Simulation summary

Mg₂Pd₃Pt [No. 65], neutral boron interstitial (Bᵢ), 36-atom cell, chemical potentials of the pure elements by r2SCAN+D3(BJ)-ATM (remark: doubtful: it includes the strain energy of another functional's geometry) => defect formation energy 0.62 eV
ZrIr2Ni [P4/mmm] by BLYP => DOS within ~0.4 eV of E_F 0.798 states/eV per atom
(110) AgCa₂Y surface [No. 99], 5.2 Å slab by hybrid DFT (HSE06) => DOS within ~0.2 eV of E_F 0.698 states/eV per atom
Hf4MnFe3 [P4/mmm], (110) surface, 8.8 Å film by DFT (PBEsol) => DOS within ~0.2 eV of E_F 0.914 states/eV per atom, degree of spin polarisation around E_F -48.26 %, maximum spin magnetic moment on a single atom 2.659 μB
Co₂Ge₂ScZn [No. 164] by r2SCAN-L => DOS within ~0.4 eV of E_F 0.661 states/eV per atom
CdPb₂Te₃ [No. 164], neutral missing tellurium atom (v_Te) (next to 3 Cd and 3 Pb), 24-atom cell, chemical potentials of the pure elements by DFT (LDA) => defect formation energy 1.85 eV
(110) CuMg₃Sr surface [No. 11], 8.1 Å slab by DFT (PBEsol) => E_vac − E_F 3.07 eV
hexagonal GaTe [No. 194], palladium-for-gallium substitution (Pd_Ga), 1 out of 16 by DFT (LDA) => DOS within ~0.4 eV of E_F 0.170 states/eV per atom
Co₅Nb₄Sb₅ [No. 82], zirconium-for-niobium substitution (Zr_Nb), 1 out of 8 by hybrid DFT (HSE06) (remark: doubtful: the k-mesh, or the interpolation on it, may be too coarse) => theoretical largest eigenvalue gap in the neighborhood of the Fermi level 1.380 eV
Cd₅HgSe₃Te₃ [No. 156] by TPSSh => theoretical largest eigenvalue gap in the neighborhood of the Fermi level 0.597 eV, theoretical E_LUMO − E_HOMO 0.597 eV
CoRu₅ [No. 155] by DFT (r2SCAN) => theoretical band gap 0.00 eV
(101̄0) AsPdRh surface [No. 189], 5.6 Å slab by hybrid DFT (HSE06) => theoretical band gap 0.00 eV